Calculated properties

Σ5 (001) coincidence-site-lattice twist boundary decorated with silicon in body-centred cubic tungsten, W-site substitution, solute areal density 1.0 nm⁻²
functional: r2SCAN + Landauer transport
remark: this method missed its lab check on pure metals' clean boundaries; may not be converged
additional specific resistance due to the solute: -0.21 fΩ m²
AR: 1.81 fΩ m²
average reflection probability R: 61.5 %
Landauer conductance divided by cross-sectional area: 0.3404 ×10¹⁵ S/m²

O at the Σ = 9 (114)[1-10] symmetric tilt grain boundary in fcc Rh, interstitial solute, areal density 0.82 nm⁻²
functional: r2SCAN + Landauer transport
remark: this method missed its lab check on pure metals' clean boundaries; may not be converged
additional specific resistance due to the solute: 0.057 fΩ m²
AR: 0.467 fΩ m²
average reflection probability R: 52.6 %
Landauer conductance divided by cross-sectional area: 1.126 ×10¹⁵ S/m²